When the acid dissociation [Al(C2O4)(H2O)4]⁺ ⇌ [Al(C2O4)(OH)(H2O)3] + H⁺ in water (ligand, in any protonation state: oxalate) is calculated with ωB97M-V/C-PCM//B3LYP-D4 with no outer waters and a literature proton hydration energy (remark: the same calculation in ωB97M-V/SMD missed its lab check), the pKa (25 °C) is -4.8.
We ran LC-ωPBE-D3(BJ)/SMD//B3LYP-D4 with no outer waters and a literature proton hydration energy on the protolytic equilibrium [HfF(OH)3(H2O)2] ⇌ [HfF(OH)4(H2O)]⁻ + H⁺ in aqueous medium (remark: the same calculation in ωB97M-V/SMD missed its lab check; the method's mean absolute error on like measurements is 4.1 log units) and found that its pKa (25 °C) is 9.5.
We ran PBE0-D3(BJ)/SMD//B3LYP-D4 with no outer waters and a literature proton hydration energy on the aqueous equilibrium [SbCl(OH)2] + H2O ⇌ [SbCl(OH)3]⁻ + H⁺ (remark: the same calculation in ωB97M-V/SMD missed its lab check; the method's mean absolute error on like measurements is 4.1 log units) and found that its pKa (25 °C) is 7.3.
We ran PBE0-D3(BJ)/SMD//B3LYP-D4 with no outer waters and a literature proton hydration energy on H⁺ dissociation from NH3OH⁺ (the conjugate acid of NH2OH) in aqueous medium (ligand, in any protonation state: hydroxylamine) (remark: the same calculation in ωB97M-V/SMD missed its lab check; the method's mean absolute error on like measurements is 3.8 log units) and found that its pKa (25 °C) is 2.8.